DFT results

ωB97M-V/SMD//B3LYP-D4 gives Si-O scission in Si(CF3)(OH)2-OSiH3 by H3O⁺-mediated hydrolysis in water, modelling a low-k film or a silane-derived monolayer (3 additional explicit water molecules, 1 M etchant, associative mechanism) (remark: this method missed its lab check; probably too high, as the hydronium must stay beside the bond) an electronic energy of the product complex relative to the separated reactants of -14.6 kJ/mol. ωB97M-V/SMD//B3LYP-D4 predicts that the reaction of HF with Si(GeH3)(OH)2–GeH3 (model compound for SiGe) that cleaves the Si–Ge linkage in aqueous solution (2 additional explicit water molecules, 1 M etchant, associative mechanism) (remark: this method missed its lab check) has an electronic energy of the product complex relative to the separated reactants of -149.5 kJ/mol. ωB97M-V/SMD//B3LYP-D4 gives Si-Ge bond breaking by F⁻(aq) in SiGe modeled as a Si(OH)3-Ge(SiH3)3 cluster (3 additional explicit water molecules, 1 M etchant, associative mechanism) (remark: this method missed its lab check) an electronic energy of the product complex relative to the separated reactants of -123.1 kJ/mol. ωB97M-V/SMD//B3LYP-D4 gives the aqueous cleavage of the Si-N bond of Si(NH2)2(OH)-N(SiH3)2 (a cluster model of silicon nitride) by HF2⁻ with NH4⁺ (3 further explicit waters, etchant at 1 mol/L, its parts already together, associative path) (remark: this method missed its lab check) an electronic energy of the product complex relative to the separated reactants of -124.1 kJ/mol. ωB97M-V/SMD//B3LYP-D4 predicts that the Si-O hydrolysis step in acidic wet etching of SiO2 (modeled by the Si(OH)2F-OSi(OH)3 cluster) with aqueous H3O⁺ (2 additional explicit water molecules, 1 M etchant, associative mechanism) (remark: this method missed its lab check; probably too high, as the hydronium must stay beside the bond) has an electronic energy of the product complex relative to the separated reactants of -29.0 kJ/mol. ωB97M-V/SMD//B3LYP-D4 predicts that aqueous H3PO4 attack breaking the Si-O bond of Si(CH2OH)(OH)2-OSiH3 (cluster model of a low-k dielectric film or a silane monolayer) (3 additional explicit water molecules, 1 M etchant, associative mechanism) (remark: this method missed its lab check) has an electronic energy of the product complex relative to the separated reactants of -34.9 kJ/mol. ωB97M-V/SMD//B3LYP-D4 gives the reaction of HF with WO2(OH)–OWO2OH (model compound for WO3) that cleaves the W–O linkage in aqueous solution (explicit solvation by 6 further H2O, 1 mol dm⁻³ etchant, mechanism in which the metal first coordinates the new ligand) (remark: this method missed its lab check; includes the metal's uptake of water; the metal may hold too few waters; forms with a further bridge, which can be much lower, were left out) an electronic energy of the product complex relative to the separated reactants of -152.1 kJ/mol. ωB97M-V/SMD//B3LYP-D4 gives Ge–Si oxidation by H2SO5(aq) in SiGe modeled as the GeH(OH)2-SiH3 cluster (3 extra explicit H2O, preassociated etchant at 1 mol/L, multistep oxidation) (remark: this method missed its lab check) an electronic energy of the product complex relative to the separated reactants of -513.4 kJ/mol.